With RPBE, we obtain for interstitial O at the Σ9 (114)[1-10] symmetric tilt grain boundary in bcc Mo (one O atom per 0.21 nm² of boundary, pulled along its normal at 0 K with the lateral lattice held, 36-site bicrystal 4.5 Å across at its narrowest with boundaries 14 Å apart, strain counted from the clean bicrystal's length, tension positive) (remark: not fully relaxed) a normal traction at 14.25% strain of 13.3 GPa and a normal traction at 15% strain of 12.5 GPa. Calculations on interstitial B at the Σ7 (321)[-111] symmetric tilt grain boundary in bcc W (one B atom per 0.38 nm² of boundary, pulled along its normal at 0 K with the lateral lattice held, 60-site bicrystal 5.5 Å across at its narrowest with boundaries 13 Å apart, strain counted from the clean bicrystal's length, tension positive) with PBEsol yield a normal traction at 15.75% strain of 39.1 GPa.